Crystal	Space group	System	Functional	Remark	Result
P42/nmc tetragonal Hf0.5Zr0.5O2, La on 12.5% of cation sites, compensating O vacancies on 3.12% of O sites	-	in-plane lattice fixed to the polar phase's (001) plane at -2% biaxial strain, most stable orientation of this phase, one Hf14Zr14La4O62 special quasirandom structure	r2SCAN+rVV10	the tetragonal cell is distorted, and is tetragonal only on average	mean BEC of La 4.24 e; mean BEC of Hf 5.23 e; mean BEC of Zr 5.39 e; mean BEC of O -2.67 e
dangling bond on a Si atom back-bonded to three Si, near the interface between SiO2 and Si-strained Si0.75Ge0.25(001)	-	0.8 Å into the Si0.75Ge0.25 from interface 2, total charge 0, reaction: Si-H + HF → Si-F + H2	r2SCAN	one path at one site in one model; only H's modes are counted; not checked against measurements	ZPE(TS) − ZPE(initial state), H isotope -0.120 eV; ZPE correction to E_a,fwd with D in place of H -0.085 eV; zero-point correction to the reverse barrier with hydrogen -0.028 eV; ΔZPE of the reverse barrier with deuterium -0.020 eV; zero-point energy correction to the reaction energy, with hydrogen -0.092 eV; ZPE correction to ΔE_rxn with D in place of H -0.065 eV
amorphous InGaZnO4 of low density (4.75 g/cm³)	-	-	DD-PBE0	a learned potential made the glass; larger cells give narrower gaps	calculated band gap counting localised tail states as part of the bands 4.15 eV
gas-phase ion-pair formation e⁻ + cod → C8H11⁺ (SMILES [CH]1/C=C\CC/C=C\C1) + H⁻ + e⁻	-	parent molecule: 1,5-cyclooctadiene	B2GP-PLYP-D3(BJ)//ωB97X-D3(BJ)	not checked against measurements	thermochemical threshold E_th(0 K) 9.77 eV
CH3-terminated amorphous SiO2 (4.1 Si-CH3 nm⁻²)	-	C atom (in C4F5; bonded to 2 F and 2 C) of reacted hexafluorobutadiene (split into C5H3F5 (with CH3 from the slab, with no bond to the surface) and F (on Si)), θ = 0.69 nm⁻²	PBEsol ΔSCF on r2SCAN+rVV10 geometries	not checked against measurements; one small patch, and a learned potential made the glass; other products may be lower	ΔE_B(C 1s) relative to C coordinated by 2 F and one C in C4F6 gas -0.62 eV
beta-Si3N4	#176	O interstitial defect, q = -2	r2SCAN	-	d(O–Si) for the 2 closest Si atoms 1.76 Å; longitudinal force constant Φ_L(O–Si) for the 2 Si atoms nearest to O 8.3 eV/Å²; minimum oxygen–nitrogen separation r_min 2.27 Å; k_stretch(O–N) for the nearest N 11.3 eV/Å²; distance between O and its 2nd closest neighboring N atom 2.41 Å; bond-stretching force constant between oxygen and its 2nd closest nitrogen atom 7.2 eV/Å²
the gas-phase ligand exchange Zn(CH3)2 + SiH2Cl2 → Zn(CH3)Cl + SiH2ClCH3	-	-	ωB97M-V//ωB97X-D3(BJ)	-	Eckart transmission coefficient for the highest-energy transition state at 100 °C 1; Eckart transmission coefficient for the highest-energy transition state at 200 °C 1; Eckart transmission coefficient for the highest-energy transition state at 300 °C 1; Eckart transmission coefficient for the highest-energy transition state at 400 °C 1
gaseous Mo(NtBu)2(NMe2)	-	name: bis(tert-butylimido)(dimethylamido)molybdenum	ωB97M-V//ωB97X-D3(BJ)	-	Mo 4d contribution to the orbital occupied by the extra electron at the optimized anion geometry 67 %; Mo 5s contribution to the orbital occupied by the extra electron at the optimized anion geometry 28 %; rms radius of the anion orbital holding the extra electron after geometry relaxation 1.6 Å
splitting of surface-bound H2O2 into 2 surface-bound OH fragments on the (111) face of rhodium already carrying 6.0 CH3C per square nanometer	-	supercell area of 1.01 nm²	harmonic transition-state theory on rev-vdW-DF2	this method missed its lab check on clean surfaces' barriers; any barrier to entering the layer is left out	log10 γ (reaction probability per gas-phase collision with the surface, no blocking by the layer, 300 °C) 0.0
SiMe4 adsorbed on bare Co(0001)	-	adsorbed without dissociation, 1.19/nm²	r2SCAN+rVV10	-	substrate deformation energy E_def,sub 0.00 eV; adsorbate contribution to the deformation energy 0.01 eV; interaction energy of the deformed adsorbate and surface -0.48 eV; nonlocal dispersion component of E_ads -0.38 eV
gas-phase dissociative ionization e⁻ + Ir(NMe2)3 → Ir(NMe2)2⁺ + NMe2 + 2 e⁻	-	-	PBE0-D3(BJ)//ωB97X-D3(BJ)	not checked against measurements; a ground state's spin is unsure	thermochemical threshold E_th(0 K) 9.92 eV
gas-phase reaction S(NMe2)2 → S(NMe2) + NMe2	-	-	ωB97M(2)//PBE0-D3(BJ)	not checked against measurements	ΔH_diss(298 K) of the bond 212.0 kJ/mol